DFT results

- CaPtGe2 [Immm], neutral Ca vacancy: DFT-r2SCAN ΔM_tot per vacancy 0.00 μ_B
- tetragonal ordered Mg₀.₈Zn₀.₂S [No. 82], neutral S vacancy: DFT-r2SCAN ΔM_tot per vacancy 0.00 μ_B